CdHg₂Zn₂Se₅ (I-4m2) (under biaxial strain of -1% in the (001) plane) was studied in PBEsol, where its average volume per atom equals 25.8 Å3/atom. Within SevenNet-l3i5 (machine-learned potential), Ir₂Co₄AlGa₅ (I4/mmm) is found to have an average volume per atom of 12.7 Å3/atom. Ir₅Pt (Cmmm) was studied in SevenNet-0 (machine-learned potential), where its average volume per atom equals 14.8 Å3/atom. ScRhPt2 (P4/mmm) was studied in MS-B86bl, where its average volume per atom equals 15.3 Å3/atom.